YTaAg2Cu8 in R3m (-1% biaxial strain in the (0001) plane) was studied in DFT-r2SCAN, where its unit cell dimension a equals 4.857 Å, its lattice parameter c equals 24.41 Å, its ρ equals 9.931 g/cm3, its average distance from each atom to its closest neighbor equals 2.554 Å, its shortest center-to-vertex distance in the Y coordination polyhedron equals 2.853 Å and its longest Y bond length in the first coordination shell equals 3.119 Å.

Ga2Al2SbPAs2 in Aem2 (-3% biaxial strain in the (010) plane) was studied in DFT-r2SCAN, where its unit cell dimension a equals 7.877 Å, its b lattice parameter equals 8.280 Å, its lattice parameter c equals 11.12 Å, its ρ equals 4.543 g/cm3, its average distance from each atom to its closest neighbor equals 2.404 Å and its shortest center-to-vertex distance in the Ga coordination polyhedron equals 2.402 Å.

Within DFT-r2SCAN, Nb3AsP2 in C2 (-0.8% biaxial strain in the (001) plane) is found to have a unit cell dimension a of 4.740 Å, a b lattice parameter of 11.45 Å, a lattice parameter c of 7.550 Å, a ρ of 7.076 g/cm3, an average distance from each atom to its closest neighbor of 2.530 Å and a shortest center-to-vertex distance in the P coordination polyhedron of 2.506 Å.

Ga3Al3N2P4 in Cm was studied in DFT (LDA), where its unit cell dimension a equals 13.33 Å, its b lattice parameter equals 3.602 Å, its lattice parameter c equals 8.618 Å, its ρ equals 3.693 g/cm3, its average distance from each atom to its closest neighbor equals 2.093 Å and its lattice parameter β (conventional cell) equals 106.2 degrees.

InAuO in Cmme (at 6 GPa) was studied in DFT-PBE, where its unit cell dimension a equals 6.225 Å, its b lattice parameter equals 8.630 Å, its lattice parameter c equals 4.179 Å, its ρ equals 9.697 g/cm3, its average distance from each atom to its closest neighbor equals 2.118 Å and its shortest center-to-vertex distance in the In coordination polyhedron equals 2.297 Å.

titanium dioxide (TiO2) in P3121 (+3.6% biaxial strain in the (0001) plane) was studied in DFT-PBEsol, where its unit cell dimension a equals 5.918 Å, its lattice parameter c equals 5.967 Å, its ρ equals 2.199 g/cm3, its average distance from each atom to its closest neighbor equals 1.818 Å, its shortest center-to-vertex distance in the Ti coordination polyhedron equals 1.818 Å and its longest Ti bond length in the first coordination shell equals 1.818 Å. As measured, unstrained TiO2 (phase not stated) has a density of 4.26 g/cm³.

A nanosheet of CdZnF4 was studied in DFT-PBEsol, where its unit cell dimension a equals 3.289 Å, its b lattice parameter equals 5.754 Å, its average distance from each atom to its closest neighbor equals 2.081 Å, its vertical distance between the top and bottom atoms equals 2.008 Å, its shortest center-to-vertex distance in the Cd coordination polyhedron equals 2.228 Å and its longest Cd bond length in the first coordination shell equals 2.247 Å.

Within DFT-r2SCAN, orthorhombic La-123 (-1.5% biaxial strain in the (001) plane) is found to have a unit cell dimension a of 3.823 Å, a b lattice parameter of 3.867 Å, a lattice parameter c of 11.91 Å, a ρ of 6.757 g/cm3, an average distance from each atom to its closest neighbor of 2.085 Å and a shortest center-to-vertex distance in the Ba coordination polyhedron of 2.731 Å. Experimentally, Ba2LaCu3O7 (La-123 structure, Pmmm) has a = 3.923, c = 11.782 Å (X-ray diffraction, on the paper's own axes).